Simulation summary

AuPt2Zn (P4/mmm) by PBEsol => theoretical band gap 0.00 eV
YTlSe3 (R3m) by SCAN0 => theoretical band gap 1.69 eV
rhombohedral InGa₂AlO₆ (#148) by r2SCAN => theoretical band gap 3.35 eV
YPt5Al2 (I4/mmm) by HSEsol => theoretical band gap 0.00 eV